Simulation summary

trigonal MgCdZn₄O₆ (P3), Ga_Zn defect (site 1 of 2), on 1 of 12 sublattice sites
functional: GGA-PBEsol
substitution energy: -0.60 eV

trigonal K₃ScTa₂O₉ (P3̄m1), neutral v_Ta defect, 30-atom cell, chemical potentials of the pure elements
functional: optB88-vdW
remark: doubtful: it includes the strain energy of another functional's geometry
E_form: 18.47 eV

orthorhombic ordered Sc₁.₅In₀.₅TiZnN (Fmmm)
functional: PET-OMat-S (machine-learned potential)
formation energy from the elements: -0.71 eV/atom

tetragonal In₂BSb₃ (I4̄m2), (100) surface plane, t_film = 4.2 Å
functional: r²SCAN
ionisation energy: 4.38 eV

Ni2BiSbO8 (Imm2)
functional: HSE
remark: doubtful
theoretical bandgap energy: 1.17 eV

Na3Sr2CaSb2Bi (Amm2), neutral Bi vacancy, 36-atom cell
functional: r²SCAN
total magnetic moment per cell: 1 μB
maximum local spin moment: 0.081 μB

triclinic Ga₂NP (P1)
functional: r²SCAN
unit cell dimension a: 3.525 angstrom
lattice parameter b: 6.069 angstrom
c-axis lattice parameter: 6.113 angstrom

Zr3ZnN (Cmcm)
functional: BEEF-vdW
density of states within about 0.2 eV of the Fermi energy: 0.693 states/eV per atom